Simulation summary

According to transition-state theory with Eckart tunneling on ωB97M-V//ωB97X-D3(BJ), the gas-phase reaction SiCl(CH3)3 + SiH(OSiH3)3 → SiH(CH3)3 + SiCl(OSiH3)3 (second reactant: a molecular model of a hydride; surface modeled: silica) (remark: not checked against measurements) has a common logarithm of the limiting high-pressure reaction probability per collision at 100 °C of -30.1, a common logarithm of the limiting high-pressure reaction probability per collision at 200 °C of -25.1, a common logarithm of the limiting high-pressure reaction probability per collision at 300 °C of -21.8 and a common logarithm of the limiting high-pressure reaction probability per collision at 400 °C of -19.5.
According to r2SCAN meta-GGA, interstitial Li in Al3Li in Pm-3m (remark: this method missed its lab check on diffusion in compounds) has a migration energy of 0.25 eV and an Ea of diffusion including the defect formation energy, stoichiometric compound at 300 °C of 2.36 eV.
According to LAK on r2SCAN geometries, an O atom (bonded to 3 In and 1 Zn; 3.11 Å from the defect) at an O vacancy (charge +2; the missing O was bonded to 2 In, 1 Ga and 1 Zn; nearest metals Ga at 2.0 Å, In at 2.1 Å, In at 2.5 Å, Zn at 2.6 Å and Zn at 3.2 Å) in amorphous phase of In-Ga-Zn-O with 4:2:3 cation stoichiometry (remark: such values missed their lab check; a learned potential made the glass) has a ¹⁷O NMR quadrupolar coupling parameter C_Q of -1.70 MHz.
According to RPBE, an individual Ru atom on an uncovered NiAl(110) substrate (remark: the same calculation in r2SCAN+rVV10 missed its lab check on barriers) has a lowest hopping diffusion barrier of 0.507 eV.
At the r2SCAN on r2SCAN+rVV10 geometries level, an N atom (bonded to 2 H and N, and to Al of the surface) of intact adsorbed N2H4 on a-Al2O3 functionalized with OH at 7.2 groups/nm² (coverage 0.90 per nm²) (remark: one small patch, and a learned potential made the glass; the surface is metastable, as it has a lower form) shows a N Bader charge (ground state) of -0.92 e, a Bader charge on N in the core-hole state, including the charge of the hole of -1.03 e and a number of electrons gained by the adsorbate on core-hole formation from Bader analysis, which overestimates the charge transfer of 0.12.
According to harmonic transition-state theory on r2SCAN+rVV10//rev-vdW-DF2, the surface step CHNC(CH3)NC* + O* → CNC(CH3)NC* + OH* on the (0001) face of ruthenium (remark: the same calculation in rev-vdW-DF2 missed its lab check on barriers) has a log10 of the forward rate constant in s⁻¹ at 200 °C, per site at unit coverages of -2.2, a log10 of the forward rate constant in s⁻¹ at 300 °C, per site at unit coverages of 0.5, a log10 of the forward rate constant in s⁻¹ at 400 °C, per site at unit coverages of 2.4 and a log10(k_rev/s⁻¹) at 300 °C, per site at unit coverages of 3.2.
At the r2SCAN on r2SCAN+rVV10 geometries level, a C atom (in CH3In; bonded to 3 H and In) of reacted InMe3 (split into CH3In (on Co) and 2 × CH3 (on Co)) on bare Co(0001) (coverage 1.19 per nm²) (remark: other products may be lower) shows a C Bader charge (ground state) of -0.36 e.
At the r2SCAN ΔSCF level, a Zn atom (with a share of the trapped electrons; neighbours O at 2.10, 2.12, 2.15 and 2.20 Å; nearest metal In at 2.86 Å; 2.15 Å from the defect) at an O vacancy holding one H (charge -1; as H on metal; the missing O was bonded to 1 In, 1 Ga and 1 Zn; nearest metals In at 1.9 Å, Ga at 2.1 Å, Zn at 2.1 Å, Ga at 2.8 Å and Ga at 3.2 Å) in glassy InGaZnO4 (remark: not checked against measurements; a learned potential made the glass; it may ionize in a larger cell; metals trap two of the electrons, and in HSE06 such forms are almost never as stable as charge +1; without the cell's charged background, about 0.2 eV higher per unit of positive charge) shows a core-electron binding energy shift ΔCEBE of Zn 2p from the Zn mean in the defect-free film of -0.27 eV.
According to PBEsol ΔSCF on r2SCAN+rVV10 geometries, a Co atom (in a molecule with no bond to the surface; bonded to 7 C) of intact adsorbed CoCp(CO)2 on amorphous SiO2 with 4.1 OH per nm² (coverage 0.69 per nm²) (remark: not checked against measurements; one small patch, and a learned potential made the glass; the surface is metastable, as it has a lower form; less sure for a transition metal in a compound) has a core-level Co 2p3/2 binding-energy shift (relative to Co bonded to 7 C in gaseous CoCp(CO)2) of -0.23 eV.
At the r2SCAN+rVV10 + transition-state theory with a kT/h prefactor level, a threefold-coordinated C atom (Si_3≡C•) near the interface of SiO2 on polar 4H-SiC faces (0.8 Å into the 4H-SiC from interface 2, the C face, (000-1), of 4H-SiC against SiO2, total charge 0, reaction: C• + HF → C-F + H) (remark: one path at one site in one model; not checked against measurements) shows a log10 of the ZPE-corrected forward rate constant in s⁻¹ at 125 °C of -18.0, a log10 of the ZPE-corrected forward rate constant in s⁻¹ at 400 °C of -5.1, a decadic logarithm of the ZPVE-corrected rate constant of the reverse reaction in s⁻¹ at 125 °C of 3.4 and a decadic logarithm of the ZPVE-corrected rate constant of the reverse reaction in s⁻¹ at 400 °C of 7.5.
According to ωB97M-V//r2SCAN+rVV10, the reaction Hf(MeCp)2Me2 → Hf(MeCp)2Me* + Me* (opening one of the surface's Si-Si bonds; Hf(MeCp)2Me2 = dimethylbis(methylcyclopentadienyl)hafnium) on Si(100)-(2×1) with H-Si-Si-H surface dimers (one H per dimer atom) (1.18 nm² cell) (remark: r2SCAN+rVV10 missed its lab check on barriers; a lower path may exist; a structure isn't fully relaxed; crowded by its periodic images) has an activation energy from the adsorbed state of 1.96 eV and a saddle-point energy relative to the isolated reactants of 1.22 eV.
At the r2SCAN meta-GGA level, interstitial N at the coincidence interface of Pnma NiSi(010) with Ta-terminated WC-type TaN(0001) (one solute atom per 1.42 nm², matched at 5:19 surface cells, rotated by 7.4°, TaN strained by 3.5% and -3%) (remark: this method missed its lab check; an idealized interface, with no sites tried inside the TaN; the host has moments that may be an artifact; the conductor would break within itself first) shows a Rice-Wang embrittlement energy per solute atom, signed negative for embrittlers and positive for cohesion enhancers, solute ending up on the TaN fracture surface of -1.95 eV and a solute-induced change in the work of separation per unit area, with the solute left on the TaN fracture surface of -0.22 J/m^2.
According to CCSD(T)//ωB97X-D3(BJ), the gas-phase dissociative ionization e⁻ + SnMe(NMe2) → Sn(NMe2) + CH3⁺ + 2 e⁻ (remark: not checked against measurements) has a 0 K thermochemical threshold energy of 12.27 eV.
At the r2SCAN+rVV10 level, a 5-atom Rh cluster on TiN(111) capped by 1 ML NH occupying the N sites of the following layer (lowest heaped or upright form) (remark: an idealized termination) shows a min. d(Rh–Rh), intracluster of 2.35 angstrom, a closest contact with a surface N atom of 2.08 angstrom, a total Bader charge of the cluster of 0.24 e, a net Hirshfeld spin moment of the cluster of 4.6 μ_B and a cluster/support interaction energy with the isolated cluster kept at its adsorbed geometry (positive for attraction) of 3.19 eV.
At the r2SCAN-D4//PBE0-D3(BJ) level, the gas-phase reaction Y(triaz)3 → Y(triaz)2 + triaz (triaz: 1,3-diisopropyltriazenido) (remark: not checked against measurements; the functionals disagree widely) shows a BDE_298 of 443.6 kJ/mol.
At the ωB97M-V//ωB97X-D3(BJ) level, the gas-phase dissociation MnH(CO)2⁺ → Mn(CO)2 + H⁺ (remark: not checked against measurements) shows a fragmentation energy at 0 K of 9.57 eV.